Calculated properties

## the reaction SiHCl3* → SiCl3* + H* on Co/Si-terminated CoSi(100) precovered with 3.2 Me-amd per nm², 1.56 nm² cell, Me-amd: N,N'-dimethylacetamidinate
harmonic transition-state theory on rev-vdW-DF2 results
remark: this method missed its lab check on clean surfaces' barriers; the layer has a lower arrangement that the search missed; a lower path may have been missed; the saddle is mainly another motion than the bond's breaking; may be too fast, as any rise to the separated fragments isn't counted
log10 of the forward rate constant in s⁻¹ (200 °C): 5.0
log10 of the forward rate constant in s⁻¹ (300 °C): 6.1
log10 of the forward rate constant in s⁻¹ (400 °C): 6.9
log10 of the reaction probability per collision from the gas (300 °C, if the layer doesn't block it): -5.4